Calculated properties

Calculations on Tl2PrNdS4 (thallium praseodymium neodymium sulfide) (P2/m, No. 10) with r²SCAN+rVV10 yield an average QTAIM charge of Tl of 0.61 e, an average QTAIM charge of Pr of 1.95 e, an average QTAIM charge of Nd of 1.94 e and an average QTAIM charge of S of -1.28 e.

Calculations on K2SrInAs2 (Pmc21) with r²SCAN+rVV10 yield an average QTAIM charge of K of 0.72 e, an average QTAIM charge of Sr of 1.41 e, an average QTAIM charge of In of 0.17 e and an average QTAIM charge of As of -1.51 e.

With r²SCAN+rVV10, we obtain for RbNbSe3 (rubidium niobium selenide) (Cmc21, No. 36) an average QTAIM charge of Rb of 0.83 e, an average QTAIM charge of Nb of 1.70 e and an average QTAIM charge of Se of -0.84 e.

With DFT (r2SCAN), we obtain for full-Heusler LiPd2Ge an average QTAIM charge of Li of 0.85 e, an average QTAIM charge of Pd of -0.54 e and an average QTAIM charge of Ge of 0.22 e.

With r²SCAN+U, we obtain for SmNiO3 (Pnma) an average QTAIM charge of Sm of 2.21 e, an average QTAIM charge of Ni of 1.43 e and an average QTAIM charge of O of -1.22 e.

With DFT (r2SCAN), we obtain for Zr2MnGe2 (zirconium manganese germanide) (P4/mbm, No. 127) an average QTAIM charge of Zr of 1.36 e, an average QTAIM charge of Mn of 0.14 e and an average QTAIM charge of Ge of -1.43 e.

With DFT (r2SCAN), we obtain for Li2PdO3 (lithium palladium oxide) (C2/m, No. 12) an average QTAIM charge of Li of 0.90 e, an average QTAIM charge of Pd of 1.45 e and an average QTAIM charge of O of -1.09 e.

With DFT (r2SCAN), we obtain for intermetallic Sr2MgPt2 (Immm, No. 71) an average QTAIM charge of Sr of 1.30 e, an average QTAIM charge of Mg of 1.30 e and an average QTAIM charge of Pt of -1.95 e.

With r²SCAN+rVV10, we obtain for LaBiSe (lanthanum bismuth selenide) (P4/nmm, No. 129) an average QTAIM charge of La of 1.73 e, an average QTAIM charge of Bi of -0.45 e and an average QTAIM charge of Se of -1.28 e.

Calculations on Ir2InB2 (iridium indium boride) (Fddd, No. 70) with DFT (r2SCAN) yield an average QTAIM charge of Ir of -0.79 e, an average QTAIM charge of In of 1.05 e and an average QTAIM charge of B of 0.27 e.

With DFT (r2SCAN), we obtain for Y2Ni4AuGe3 (yttrium nickel gold germanide) (P-4m2, No. 115) an average QTAIM charge of Y of 1.79 e, an average QTAIM charge of Ni of -0.41 e, an average QTAIM charge of Au of -0.86 e and an average QTAIM charge of Ge of -0.36 e.

With DFT (r2SCAN), we obtain for intermetallic RuZn15 (P-6m2, No. 187) an average QTAIM charge of Ru of -0.63 e and an average QTAIM charge of Zn of 0.04 e.

Calculations on Ba5PdAg (P21/m) with DFT (r2SCAN) yield an average QTAIM charge of Ba of 0.70 e, an average QTAIM charge of Pd of -1.76 e and an average QTAIM charge of Ag of -1.74 e.

With r²SCAN+rVV10, we obtain for RbKHgCl4 (P21/m) an average QTAIM charge of Rb of 0.88 e, an average QTAIM charge of K of 0.87 e, an average QTAIM charge of Hg of 0.83 e and an average QTAIM charge of Cl of -0.64 e.

With DFT (r2SCAN), we obtain for Ba2TcF8 (barium technetium fluoride) (C2/m, No. 12) an average QTAIM charge of Ba of 1.75 e, an average QTAIM charge of Tc of 2.44 e and an average QTAIM charge of F of -0.74 e.

Calculations on Br2 O2 Rb2 (P-3m1, No. 164) with r²SCAN+rVV10 yield an average QTAIM charge of Rb of 0.85 e, an average QTAIM charge of Br of -0.81 e and an average QTAIM charge of O of -0.04 e.

Calculations on O3-type sodium chromite with r²SCAN+U yield an average QTAIM charge of Na of 0.86 e, an average QTAIM charge of Cr of 1.82 e and an average QTAIM charge of O of -1.34 e.

Calculations on intermetallic ScIr5Al4 (P4/mmm, No. 123) with DFT (r2SCAN) yield an average QTAIM charge of Sc of 1.61 e, an average QTAIM charge of Ir of -2.14 e and an average QTAIM charge of Al of 2.27 e.

Calculations on intermetallic CoIr3 (Pmm2, No. 25) with DFT (r2SCAN) yield an average QTAIM charge of Co of 0.57 e and an average QTAIM charge of Ir of -0.19 e.

Calculations on BaZn3Sb3 (barium zinc antimonide) (P63/m, No. 176) with r²SCAN+rVV10 yield an average QTAIM charge of Ba of 1.30 e, an average QTAIM charge of Zn of 0.22 e and an average QTAIM charge of Sb of -0.65 e.

Calculations on intermetallic ThBi2 (P4/nmm, No. 129) with r²SCAN+rVV10 yield an average QTAIM charge of Th of 1.68 e and an average QTAIM charge of Bi of -0.84 e.

Calculations on κ-Zr9Mo4B with DFT (r2SCAN) yield an average QTAIM charge of Zr of 0.83 e, an average QTAIM charge of Mo of -1.31 e and an average QTAIM charge of B of -2.25 e.

With DFT (r2SCAN), we obtain for VPd2Pt5 (Pbam) an average QTAIM charge of V of 1.43 e, an average QTAIM charge of Pd of 0.00 e and an average QTAIM charge of Pt of -0.29 e.

With DFT (r2SCAN), we obtain for Nb4W3Rh (Pmmm) an average QTAIM charge of Nb of 0.83 e, an average QTAIM charge of W of -0.69 e and an average QTAIM charge of Rh of -1.26 e.

Calculations on AcAmB12 (actinium americium boride) (P4/mmm, No. 123) with DFT (r2SCAN) yield an average QTAIM charge of Ac of 1.93 e, an average QTAIM charge of Am of 1.52 e and an average QTAIM charge of B of -0.29 e.

With DFT (r2SCAN), we obtain for intermetallic TiRuAl (Cmcm, No. 63) an average QTAIM charge of Ti of 1.17 e, an average QTAIM charge of Ru of -2.05 e and an average QTAIM charge of Al of 0.88 e.

Calculations on Ba8Y3Pt4O18 (Pm-3m) with DFT (r2SCAN) yield an average QTAIM charge of Ba of 1.55 e, an average QTAIM charge of Y of 2.16 e, an average QTAIM charge of Pt of 0.98 e and an average QTAIM charge of O of -1.27 e.

Calculations on intermetallic Pt12In3Bi (P4/mmm, No. 123) with DFT (r2SCAN) yield an average QTAIM charge of Pt of -0.38 e, an average QTAIM charge of In of 1.14 e and an average QTAIM charge of Bi of 1.07 e.

With DFT (r2SCAN), we obtain for HfZr5Si4 (P4/m) an average QTAIM charge of Hf of 0.86 e, an average QTAIM charge of Zr of 1.16 e and an average QTAIM charge of Si of -1.67 e.

With DFT (r2SCAN), we obtain for intermetallic TaV2Mo (P4/mmm, No. 123) an average QTAIM charge of Ta of -0.21 e, an average QTAIM charge of V of 0.46 e and an average QTAIM charge of Mo of -0.71 e.

With DFT (r2SCAN), we obtain for CuAl2Cr3S8 (copper aluminum chromium sulfide) (R3m, No. 160) an average QTAIM charge of Cu of 0.58 e, an average QTAIM charge of Al of 2.35 e, an average QTAIM charge of Cr of 1.41 e and an average QTAIM charge of S of -1.19 e.

With DFT (r2SCAN), we obtain for Mn4CrS8 (manganese chromium sulfide) (R-3m, No. 166) an average QTAIM charge of Mn of 1.34 e, an average QTAIM charge of Cr of 1.40 e and an average QTAIM charge of S of -0.85 e.